DFT results

formula & case & method & remark & min. E$_{seg}$, E(most stable segregation site) − E(most stable site in bulk Mo) [eV] \\
\hline
S at the (210)[001] Σ5 STGB of bcc Mo & 1.13 at/nm² of solute & PBEsol & the same calculation in r2SCAN missed its lab check & -2.45 \\